* Li2PtBr6 (P-31m), 2D form, number of layers: 2: rVV10 ionization potential 6.99 eV